DFT results

| crystal | space group | system | method | remark | result | measured |
|---|---|---|---|---|---|---|
| Cs2Hg(SeO3)2 | R-3m | - | DFT (r2SCAN) | - | density 5.67 g/cm³; ΔE vs. competing phases 23 meV atom⁻¹; cohesive energy 3.38 eV atom⁻¹ | - |
| tetragonal YCo2Si2 | I4/mmm | - | derived from the RPA on formation and cohesion (on PBEsol's orbitals) | - | RPA heat of formation per unit mass 1.422 kJ/g | - |
| Cs2Pt | Pnma | - | DFT (PBE) | - | calculated minimum vertical gap between the valence and conduction bands 1.74 eV | - |
| cubic LuNi4In | F-43m | - | DFT (PBE) | - | E_f -0.39 eV atom⁻¹ | - |
| orthorhombic NaSr2Bi7 | Cmmm | - | DFT (r2SCAN) | - | E_f -0.44 eV atom⁻¹ | - |
| monoclinic CuCr2S4 | P21/m | - | DFT (PBE) | - | calculated bandgap 0.00 eV | CuCr2S4 (spinel, Fd-3m): band gap 0 eV (metallic, no gap) |
| Cu2AsP3 | P-1 | - | hybrid DFT (HSE06) | - | calculated bandgap 1.28 eV | - |
| orthorhombic Cr2S3 | Pbcn | - | DFT (PBE) | - | net magnetic moment μ 1.20 Bohr magnetons per atom | - |
| chalcopyrite TlAgTe2 | - | no spin | r2SCAN+rVV10 | - | shear modulus G 12 GPa; modulus of elasticity in tension 32 GPa | - |
| tetragonal LaBi2O4Cl | P4/mmm | - | HSE06+D3 | - | atomic volume 17.0 Å3/atom | - |
| tetragonal Li4CuAlSe4 | I-42m | - | r2SCANh | - | atomic volume 19.2 Å3/atom | - |
| monoclinic ordered Ga0.25Al0.75P | P21 | - | r2SCANh | - | net magnetic moment μ 0.00 Bohr magnetons per atom | - |
| tetragonal LaIr2BeSi | P4/nmm | - | DFT (PBE) | - | atomic volume 16.9 Å3/atom | - |
| LiSnN | P63mc | - | optB86b-vdW | - | density 5.11 g/cm³; ΔE vs. competing phases 31 meV atom⁻¹ | - |
| BiCuF6 | P-1 | - | DFT (r2SCAN) | - | atomic volume 12.4 Å3/atom | - |
| rhombohedral Ra2AcBiO6 | R-3 | - | r2SCANh | - | E_f -2.49 eV atom⁻¹ | - |
| Sc2Cl3 | P6322 | - | DFT (r2SCAN) | the magnetic order is undecided | net magnetic moment μ 0.00 Bohr magnetons per atom | - |
| triclinic Si3H(NH2)NCl7 | P1 | - | r2SCAN+rVV10 | - | density 1.86 g/cm³; ΔE vs. competing phases 57 meV atom⁻¹; cohesive energy 3.82 eV atom⁻¹ | - |
| monoclinic MnF3 | C2/c | - | hybrid DFT (HSE06) | - | calculated minimum vertical gap between the valence and conduction bands 2.39 eV; density 3.42 g/cm³ | density 3.701 g/cm³ (monoclinic, VF3 type, powder, 291 K, X-ray diffraction) |
| Eu2PI | R-3m | - | DFT (r2SCAN) | - | density 6.01 g/cm³; ΔE vs. competing phases -66 meV atom⁻¹; cohesive energy 3.91 eV atom⁻¹; density of states at the Fermi level 0.37 per eV per atom | - |
| NaZn2InSe4 | I-4 | - | DFT (r2SCAN) | - | E_f -0.88 eV atom⁻¹ | - |
| tetragonal Fe8CoGa | P4/m | - | DFT (r2SCAN) | - | density 8.08 g/cm³; ΔE vs. competing phases 24 meV atom⁻¹; cohesive energy 4.57 eV atom⁻¹; density of states at the Fermi level 0.41 per eV per atom | - |
| BaSi2O5 | Pnma | - | hybrid DFT (HSE06) | - | calculated minimum vertical gap between the valence and conduction bands 6.75 eV; density 3.72 g/cm³; ΔE vs. competing phases -4 meV atom⁻¹ | density 3.7 g/cm³ (orthorhombic, 298 K) |
| tetragonal Lu2InH | I-4m2 | - | DFT (r2SCAN) | - | atomic volume 19.9 Å3/atom | - |
| orthorhombic Sc2TiCrC4 | Immm | - | DFT (r2SCAN) | - | net magnetic moment μ 0.00 Bohr magnetons per atom | - |
| rhombohedral AcAgO2 | R-3m | - | DFT (r2SCAN) | - | atomic volume 21.2 Å3/atom | - |
| orthorhombic K2NaAlSb2 | Ibam | - | DFT (PBE) | - | E_f -0.48 eV atom⁻¹ | - |
| AgPdF6 | P-1 | - | DFT (r2SCAN) | - | max. atomic moment 0.55 Bohr magnetons; Js 0.11 T | - |
| rhombohedral KTa(PO4)2 | R-3 | - | DFT (r2SCAN) | - | E_f -2.66 eV atom⁻¹ | - |
| Na3Nb5O10 | Amm2 | - | DFT (r2SCAN) | - | atomic volume 12.3 Å3/atom | - |
| tetragonal LaUTe4 | P4mm | - | DFT (r2SCAN) | - | density 7.79 g/cm³; ΔE vs. competing phases 26 meV atom⁻¹; cohesive energy 4.41 eV atom⁻¹; density of states at the Fermi level 0.27 per eV per atom | - |
| orthorhombic K2CuVSe4 | Fddd | - | DFT (PBE) | - | calculated minimum vertical gap between the valence and conduction bands 1.18 eV | - |